* Sr-Mg-Ga compound Sr3Mg7Ga4 (C2/m): r2SCAN meta-GGA 44 component of the elastic stiffness tensor in Voigt notation 38.8 GPa, 55 component of the elastic stiffness tensor in Voigt notation 14.9 GPa, 66 component of the elastic stiffness tensor in Voigt notation 32.8 GPa, 15 component of the elastic stiffness tensor in Voigt notation -4.7 GPa, 25 component of the elastic stiffness tensor in Voigt notation -1.6 GPa, 35 component of the elastic stiffness tensor in Voigt notation 7.4 GPa
* titanium niobium silicide (Ti2NbSi6) (C222): r2SCAN meta-GGA 44 component of the elastic stiffness tensor in Voigt notation 118 GPa, 55 component of the elastic stiffness tensor in Voigt notation 117 GPa, 66 component of the elastic stiffness tensor in Voigt notation 152 GPa
* Ba2ScGeO6 (Fm-3m): r2SCAN meta-GGA 11 component of the elastic stiffness tensor in Voigt notation 257 GPa, 12 component of the elastic stiffness tensor in Voigt notation 103 GPa, 44 component of the elastic stiffness tensor in Voigt notation 84.1 GPa
* BaCu2Sb2Se6 (P-1): r2SCAN+rVV10 45 component of the elastic stiffness tensor in Voigt notation 0.3 GPa, 46 component of the elastic stiffness tensor in Voigt notation -0.8 GPa, 56 component of the elastic stiffness tensor in Voigt notation 0.6 GPa
* C14H18O6 (P-1): r2SCAN+rVV10 24 component of the elastic stiffness tensor in Voigt notation -19.9 GPa, 25 component of the elastic stiffness tensor in Voigt notation 13.6 GPa, 26 component of the elastic stiffness tensor in Voigt notation -12.7 GPa, 34 component of the elastic stiffness tensor in Voigt notation -14.9 GPa, 35 component of the elastic stiffness tensor in Voigt notation 8.9 GPa, 36 component of the elastic stiffness tensor in Voigt notation -8.3 GPa
* hilgardite-type Sr2B5O9Cl: r2SCAN meta-GGA 11 component of the elastic stiffness tensor in Voigt notation 140 GPa, 12 component of the elastic stiffness tensor in Voigt notation 16.6 GPa, 13 component of the elastic stiffness tensor in Voigt notation 35.4 GPa, 22 component of the elastic stiffness tensor in Voigt notation 137 GPa, 23 component of the elastic stiffness tensor in Voigt notation 52.0 GPa, 33 component of the elastic stiffness tensor in Voigt notation 209 GPa
* lanthanum nickel rhodium silicide (La2NiRh2Si3) (Amm2): r2SCAN meta-GGA 11 component of the elastic stiffness tensor in Voigt notation 213 GPa, 12 component of the elastic stiffness tensor in Voigt notation 95.1 GPa, 13 component of the elastic stiffness tensor in Voigt notation 90.5 GPa, 22 component of the elastic stiffness tensor in Voigt notation 208 GPa, 23 component of the elastic stiffness tensor in Voigt notation 82.7 GPa, 33 component of the elastic stiffness tensor in Voigt notation 189 GPa
* strontium zinc phosphide (SrZnP2) (Pnma): r2SCAN meta-GGA 11 component of the elastic stiffness tensor in Voigt notation 106 GPa, 12 component of the elastic stiffness tensor in Voigt notation 26.0 GPa, 13 component of the elastic stiffness tensor in Voigt notation 33.9 GPa, 22 component of the elastic stiffness tensor in Voigt notation 146 GPa, 23 component of the elastic stiffness tensor in Voigt notation 24.6 GPa, 33 component of the elastic stiffness tensor in Voigt notation 117 GPa